First-principles data

r²SCAN run on UPtAl in P-62m finished: formation energy from the elements = -0.88 eV/atom